{"compound": "pristine Ru(0001) slab", "system": "band of the antisymmetric deformation of CH3 bonded to C (4 modes per cell) at the reacting site after the step ZnEt2 → ZnEt* + Et*, 1.0 nm² surface cell", "method": "r²SCAN+rVV10", "remark": "such values missed their lab check in r2SCAN+rVV10; the product may have lower forms", "harmonic wavenumber of the band's lowest mode [cm-1]": 1461, "harmonic wavenumber of the band's highest mode [cm-1]": 1483}
{"compound": "α-cristobalite SiO2(101) with 4.9 single silanols per nm²", "system": "band of the Si-O stretch of OH bonded to Si (mixed with the bend of OH bonded to Si; motion of the slab's own bonds; the lower in wavenumber of 2 such; 2 modes per cell) at the reacting site after the step Ru(chd)(CO)3 → Ru(chd)(CO)2* + CO (chd = 1,3-cyclohexadiene), 1.6 nm² cell", "method": "r²SCAN+rVV10", "remark": "such values missed their lab check in r2SCAN+rVV10; the product may have lower forms", "harmonic wavenumber of the band's lowest mode [cm-1]": 915, "harmonic wavenumber of the band's highest mode [cm-1]": 924}
{"compound": "amorphous HfO2 surface carrying 6.7 × 10¹⁴ OH/cm²", "system": "band of the antisymmetric deformation of CH3 bonded to Si (6 modes per cell) at the reacting site after the step O-H* + SiMe3(NMe2) → O-SiMe3* + HNMe2, 1.2 nm² surface cell", "method": "r²SCAN+rVV10", "remark": "such values missed their lab check in r2SCAN+rVV10; one small patch, and a learned potential made the glass; the product may have lower forms", "harmonic wavenumber of the band's lowest mode [cm-1]": 1435, "harmonic wavenumber of the band's highest mode [cm-1]": 1465}
{"compound": "(0001) surface of β-Si3N4 bearing 6.0 NH2 and 6.0 NH per square nanometer", "system": "band of the scissor of NH2 bonded to Hf (mixed with the scissor of NH2 bonded to Hf and Si; 2 modes per cell) at the reacting site after the step N-HfCl(NH2)2* + NH3 → N-Hf(NH2)3* + HCl (earlier: HfCl4 binds at N-H and loses Cl as HCl, then NH3 replaces the grafted group's Cl with NH2, releasing HCl (twice)), 1.5 nm² surface cell", "method": "r²SCAN+rVV10", "remark": "such values missed their lab check in r2SCAN+rVV10; the product may have lower forms", "harmonic wavenumber of the band's lowest mode [cm-1]": 1534, "harmonic wavenumber of the band's highest mode [cm-1]": 1539}
{"compound": "hydroxylated α-Al2O3(0001), with 15.3 bridging OH per nm²", "system": "band of the symmetric C-H stretch of CH3 bonded to Si (2 modes per cell) at the reacting site before the step O-H* + O-SiMe2(NMe2)* → (O)2SiMe2* + HNMe2 (earlier: SiMe2(NMe2)2 binds at O-H and loses NMe2 as HNMe2), 1.4 nm² cell", "method": "r²SCAN+rVV10", "remark": "such values missed their lab check in r2SCAN+rVV10", "harmonic wavenumber of the band's lowest mode [cm-1]": 2997, "harmonic wavenumber of the band's highest mode [cm-1]": 3004}